Computed values

compound & symmetry & case & method & remark & result \\
\hline
protonolysis reaction SiF$_4$(g) + (CH$_3$)$_3$CNH$_2$(g) → SiF$_3$NHC(CH$_3$)$_3$(g) + HF(g) & - & - & PW6B95-D3(BJ)//ωB97X-D3(BJ) & the same calculation in ωB97M-V missed its lab check on activation energies & ΔH‡ (298 K, singlet path, vs. separated reactants) 88.8 kJ mol⁻¹ \\
GaSb (space group F-43m) doped with 5.5×10²⁰ cm⁻³ In occupying 3.12% of the Ga sublattice & - & periodic array of neutral dopants, at the undoped r2SCAN+rVV10 lattice & DFT (r2SCAN) & not checked against measurements & computed lattice-strain contribution to the doping-induced band gap change -0.049 eV \\
In-Ga-Zn oxide (amorphous, 4:1:1 metal atomic ratio) & - & O atom (bonded to 2 In and 1 Ga; 2.45 Å from the defect) at interstitial H (charge -1; as H on metal; nearest metals Ga at 1.6 Å, Zn at 1.8 Å, In at 2.5 Å, Zn at 2.7 Å and Ga at 3.1 Å) & LAK on r2SCAN geometries & such values missed their lab check; a learned potential made the glass; usually not the lowest form at this charge; includes a lasting rearrangement of the glass & oxygen-17 quadrupolar coupling C_Q 4.82 MHz \\
Ge at the fcc Rh Σ9 (221)[1$\bar{1}$0] symmetric tilt GB & - & one solute atom per 0.87 nm² & DFT (r2SCAN) & not checked against measurements; the host has moments that may be an artifact & surface segregation energy from a substitutional site in bulk Rh, solute at its most stable site on either fracture surface (negative if bound) -1.41 eV \\
aqueous conversion of [Ga(CH2N5)(CH3N5)(OH)2(H2O)] (trigonal bipyramidal, singlet, ligand bound by 2 ring N, protonated at ring N) to [Ga(CH2N5)(CH3N5)(OH)2(H2O)2] (octahedral, singlet, ligand bound by 2 ring N, protonated at ring N) & - & balanced by liquid water; ligand, in any protonation state: 5-aminotetrazolate & ωB97M-V/SMD//B3LYP-D4 with 12 explicit outer waters and a learned potential's vibrations & not checked against measurements; unsure by about 10 kJ/mol & standard-state Gibbs free energy change (25 °C) 6.0 kJ mol⁻¹ \\
MoCl$_4$* → MoCl$_3$* + Cl* on Mo(110) precovered with 7.1 NH/nm² & - & 1.12 nm² cell & optB88-vdW//rev-vdW-DF2 & the same calculation in rev-vdW-DF2 missed its lab check on clean surfaces' barriers; the layer has a lower arrangement that the search missed; the layer rearranges into a higher form than its reference, and a lower one may exist; the search may have missed a lower arrangement of the layer & ΔE$_a$,app (covered − clean), with gas-phase reference states 1.01 eV \\
zircon-type ZrSiO$_4$ & - & Y-Y pair (Y$_{Zr}$–Y$_{Zr}$), charge -1, spin 1/2, about Cs symmetry, nucleus: Zr with 8 O at 2.12 to 2.30 Å, 4.1 Å from the atom with the most spin & r2SCAN on HSE06 geometries & the isotropic part lacks core polarization; in a test radical the isotropic part was over 25% off the all-electron value & Zr-91 spin-dipolar hyperfine constant A$_{dip}$ (A∥ = A$_{iso}$ + 2A_dip) -0.24 MHz \\
cubic Y2O3 & Ia-3 & N on O's site, net spin 2 μB at charge +3 and 1 μB at charge +2 & hybrid DFT (HSE06) & it has rearranged away from the named sites; one charge is never the lowest (negative U); such energies were too low in their lab check & vertical emission energy for radiative electron capture at charge state +3 3.14 eV \\
gaseous SbMe2(SMe) & - & name: (methanethiolato)dimethylantimony & binary-encounter-Bethe (BEB) theory on G0W0 levels//ωB97X-D3(BJ) & not checked against measurements & ⟨σ$_{ion}$ v⟩ for Maxwellian electrons at kT_e = 2 eV 9.6e-16 m³/s; ⟨σ$_{ion}$ v⟩ for Maxwellian electrons at kT_e = 3 eV 6.3e-15 m³/s; ⟨σ$_{ion}$ v⟩ for Maxwellian electrons at kT_e = 5 eV 3.5e-14 m³/s; ⟨σ$_{ion}$ v⟩ for Maxwellian electrons at kT_e = 10 eV 1.6e-13 m³/s \\
polar orthorhombic Hf$_{0.75}$Zr$_{0.25}$O$_2$ (space group 29) with cation-site Gd at 12.5% and compensating O vacancies on 3.12% of the O sublattice & - & stress-free, one quasi-random Hf21Zr7Gd4O62 cell, uniform polarization reversal through the tetragonal structure & r2SCAN+rVV10 & 4f levels left out & volume per cation at the transition state 34.10 Å3; computed energy band gap (at the transition state) 4.44 eV \\
amorphous InZnO_x (In/Zn = 1/5) & - & Zn atom (with a share of the trapped electrons; neighbours O at 1.93, 1.98 and 2.07 Å; nearest metal Zn at 2.43 Å; 1.5 Å from the defect) at an O vacancy (charge 0; the missing O was bonded to 1 In and 3 Zn; nearest metals Zn at 1.3 Å, Zn at 1.5 Å, Zn at 2.1 Å, In at 2.6 Å and In at 3.4 Å) & DFT (r2SCAN) & not checked against measurements; a learned potential made the glass; includes a lasting rearrangement of the glass; with the core hole its sign may differ & Zn 1s XPS binding energy shift (initial-state approximation) referenced to the mean of all Zn sites in the defect-free film 0.50 eV; Zn 1s binding energy shift in the initial-state approximation, relative to the same atom without the defect 0.74 eV \\
the aqueous cleavage of the Ge-O bond of Ge(OH)F2-OSiH3 (a cluster model of SiGe's oxide) by HF & - & 3 further explicit waters, etchant at 1 mol/L, associative path & LC-ωPBE-D3(BJ)/SMD//B3LYP-D4 & this method missed its lab check & ΔG$_{TS4}$ relative to the sum of the isolated reactants (Ge-O scission, T = 25 °C) 14.9 kJ mol⁻¹; relative free energy of the product complex (PC) at 25 °C, with the sum of the isolated reactants set to zero -1.5 kJ mol⁻¹ \\
zinc-blende InP & F-43m & Cd on In's site next to P on In's site, charge -1, C1 symmetry & HSE06 at r2SCAN's lattice & - & interatomic distance d_P–P from the defect P, averaged over 3 adjacent P atoms (single-k-point calculation, 64-site supercell) 2.253 angstrom \\
single In_ad on bare, dimerized Ge(100) (buckled, p(2×2)) & - & - & r2SCAN+rVV10 & this method missed its lab check on metal adatoms; may depend on the cell and k-mesh & adsorption energy relative to the free atom (negative = bound) -2.516 eV \\
hydroxylated ($\bar{1}$11)-oriented monoclinic HfO$_2$ surface with 2.3 × 10¹⁴ terminal and 2.3 × 10¹⁴ bridging OH per cm² & - & band of the Hf-O stretch of O bonded to three Hf and Si (one mode per cell) at the reacting site after the step O-H* + SiCl4 → O-SiCl3* + HCl, 1.3 nm² cell & r2SCAN+rVV10 & the product may have lower forms & average length of the stretching bonds 2.312 angstrom; axial component of the bond's Cartesian interatomic force constant 0.0 eV/Å² \\
α-cristobalite SiO2(101) with 4.9 single silanols per nm² & - & reaction O-Y(C5H5)2* + H2O → O-Y(C5H5)(OH)* + CpH (co-reactant's ligand exchange; following O-H* + YCp3 → O-Y(C5H5)2* + CpH; the grafted Y is bonded to one O and one OH of the surface), 1.63 nm² cell & RPBE//r2SCAN+rVV10 & r2SCAN+rVV10 missed its lab check on barriers & transition-state energy above the adsorbed reactants 0.97 eV; transition-state energy relative to the separated reactants 0.22 eV; E$_a$,rev (from adsorbed products) 0.30 eV \\